Calculations on tetragonal ordered Mg0.5Cd0.25Zn0.25Te in #115 with rSCAN yield a cell volume per atom of 33 A^3/atom.
Calculations on cubic Cs2KCuF6 in #225 (ε_biax = -2.4% in the (111) plane, all other strains zero) with DFT-HSE06 yield a maximum site-projected spin moment of 1.304 μB, a strain energy of 5.818 meV per atom and an average in-plane stress (tensile positive) of -2.260 GPa.
Calculations on KHSe in R3m with DFT-HSE06 yield a cell volume per atom of 26 A^3/atom.
Calculations on rhombohedral Na3MnH6 in #148 (-1.2% equibiaxial strain in (11-20)) with DFT-r2SCAN yield a lowest ω_opt(Γ) (< 0 if imaginary) of 114.6 cm-1.
Calculations on trigonal TiSiC2 in #156 (at 12 gigapascals) with DFT-r2SCAN yield a cell volume per atom of 11 A^3/atom.
Calculations on rhombohedral NaNCO in #160 (at 2.5 gigapascals) with DFT-PBEsol (remark: without LO-TO splitting) yield a highest optical phonon frequency at Γ of 2298 cm-1.
With DFT-HSE06, we obtain for monoclinic SrMgPO4F in #15 a calculated minimum direct band gap of 7.393 eV, a G_VRH of 47.25 GPa, a VRH Young's modulus of 121.5 GPa, a polycrystalline Poisson's ratio ν (Hill average) of 0.286, a polycrystalline longitudinal elastic wave velocity vl of 6.427 km/s and a polycrystalline transverse sound velocity of 3.519 km/s.
With mBJ, we obtain for trigonal SrRuTeO6 in #149 (remark: doubtful) a conduction-band effective mass of 4.44 m₀.
With DFT-PBEsol, we obtain for cubic B4As3N in #215 (remark: doubtful: the gap is so narrow that the bands may be crossed or inverted) a calculated Eg of 0.1 eV.
Calculations on hexagonal Ni6SnSb in #187 with DFT-r2SCAN yield a heat of formation of -0.1 eV per atom.
Calculations on trigonal ordered Sc0.25In0.25Ga0.5N in #156 (at 3 gigapascals) with PET-OMat-S (machine-learned potential) yield a cell volume per atom of 13 A^3/atom.
Calculations on YGaAl2N4 in P-42m (on the lattice of InGaAl2N4) with DFT-HSE06 yield a calculated Eg of 3.4 eV.
With rMGGAC, we obtain for orthorhombic Na2AgF3 in #71 a mh* (harmonic average over directions) of 2.043 m₀.
With HISS, we obtain for orthorhombic Cu2MnZrSe4 in #42 a net magnetic moment μ of 0.0 Bohr magnetons per atom.
With DFT-PBEsol, we obtain for cubic LaNiSb in #216 (constrained to the LuNiSb lattice) a mean distance to the closest neighbouring atom of 2.678 Å and an average La-site bond length (4 nearest neighbors) of 2.678 Å.
With HSE06+BSE, we obtain for CsTlI2 in R3m a binding energy Eb of the lowest-energy direct exciton of 0.425 eV, an energy of the first bright exciton of 3.339 eV and a refractive index at λ = 589 nm from the Bethe–Salpeter equation of 2.243.